Sb4Se3Te3, P substituting for Se (site 3 of 3) in a sheet, 1 in 6 by SCAN → computed E_gap (HOMO-LUMO) 0.000 eV
Sn2GeSi5 in Amm2, orthorhombic, neutral tin on the germanium site, 32-atom supercell by DFT-LDA → computed E_gap (HOMO-LUMO) 0.000 eV
In3Al4P3As4 in R3m, rhombohedral, silicon atom occupying a phosphorus lattice site (site 3 of 3), 1 out of 12 by DFT (PBEsol) → computed E_gap (HOMO-LUMO) 0.000 eV
ScInSi2O7 in C2, monoclinic, nitrogen atom occupying an oxygen lattice site (site 3 of 4), doped with 14.3% nitrogen by B3LYP → computed E_gap (HOMO-LUMO) 2.734 eV, net μ_spin per cell 1 μ_B, largest atomic spin magnetic moment 0.557 μ_B
Cd5ZnO6 in P-3m1, trigonal by DFT (PBEsol) → computed E_gap (HOMO-LUMO) 0.000 eV
HgZn5Se2Te4 in P3m1, trigonal, bismuth atom occupying a selenium lattice site (next to 3 Hg and 1 Zn), 1 out of 6 by DFT-LDA → computed E_gap (HOMO-LUMO) 0.000 eV
Hf4SeS3Te4, free-standing 2D crystal by DFT (r2SCAN) → computed E_gap (HOMO-LUMO) 0.000 eV
AgAlSSe in R3m, rhombohedral, zinc atom occupying an aluminum lattice site, 25% Zn-doped, at a (0001) biaxial strain of +3% (ordered structure's axes) by DFT (PBE) → computed E_gap (HOMO-LUMO) 0.000 eV
SnSi3Ge4 in Amm2, orthorhombic, antimony atom occupying a germanium lattice site (next to 2 Si and 2 Sn), 6.25% Sb-doped, under +2.4% (001) epitaxial strain by DFT-LDA → computed E_gap (HOMO-LUMO) 0.000 eV
V2SiN2S2 in P-6m2, hexagonal, selenium atom occupying a nitrogen lattice site (3-fold site), 1 in every 8, with -2.4% equibiaxial strain parallel to (0001) in the ordered crystal's frame by DFT (PBEsol) → computed E_gap (HOMO-LUMO) 0.000 eV
CdZn7S8 in P3m1, trigonal, silver atom occupying a cadmium lattice site, 1 out of 4 by r²SCANh → computed E_gap (HOMO-LUMO) 0.000 eV
Li2CuO2 in Immm, orthorhombic, neutral missing oxygen atom, 25-atom supercell by r²SCAN+D4 → computed E_gap (HOMO-LUMO) 0.695 eV